amorphous In-Ga-Zn oxide (In:Ga:Zn = 1:3:2), H atom (of a hydroxyl; nearest O at 0.965 and 2.18 Å; its O has Zn at 2.00 Å (which has 5 O), In at 2.26 Å (4 O)) at interstitial H (charge -1; as a hydroxyl; nearest metals Ga at 2.4 Å, Zn at 2.4 Å, In at 2.7 Å, Ga at 3.0 Å and Ga at 3.0 Å) by LAK on r2SCAN geometries (remark: such values missed their lab check, which had only other elements; a learned potential made the glass; metals trap two of the electrons, and in HSE06 such forms are almost never as stable as charge +1) => C_Q(²H) 0.301 MHz, η_Q 0.02
amorphous Ga2O3, H atom (neighbours Ga at 1.60 Å (which has 4 O); nearest O at 2.52 and 2.60 Å) at interstitial H (charge -1; as H on metal; nearest metals Ga at 1.6 Å, Ga at 2.3 Å, Ga at 3.0 Å, Ga at 3.1 Å and Ga at 3.2 Å) by r2SCAN (remark: such values missed their lab check, which had only other elements; a learned potential made the glass; usually not the lowest form at this charge) => C_Q(²H) 0.071 MHz, η_Q 0.09